At the PBEsol level, SnGe4Pb in P3m1 shows a formation energy of 0.15 eV per atom.

According to SevenNet-0 (machine-learned potential), Cd2BiBr in P3m1 has a bulk modulus of 34 GPa.

According to PBEsol, CsRbHfF6 in P3m1 has a formation energy of -3.48 eV per atom.

At the TPSS level, Ta2SSe3 in Pm (remark: doubtful: the average over energy may be far from the value at the Fermi level itself, and can even change the other way) shows a density of states within about 0.4 eV of the Fermi level of 0.609 states/eV per atom.

At the MACE-MPA-0 (machine-learned potential) level, TiMoCu in F-43m shows an elastic constant C11 of 107.2 GPa, an elastic constant C12 of 106.6 GPa and an elastic constant C44 of -27.78 GPa.

At the PBE level, Al4C2Ge in R3m shows a density of 3.303 g/cm³, a mean distance to the nearest neighbour of 2.137 Å, a lattice constant a of 3.227 Å, a lattice constant c of 34.21 Å and a mean distance from the Ge site to its 4 nearest neighbours of 2.944 Å.

At the LDA level, MnP-type iron monoarsenide in Pnma (-2.4% equibiaxial strain in (010)) shows a net magnetic moment of 0.00 μB per atom.

According to PBEsol, Cr2Au in I4/mmm (cell parameters taken from Cr2Tl) has a mean distance to the nearest neighbour of 2.533 Å and a mean distance from the Au site to its 14 nearest neighbours of 2.909 Å.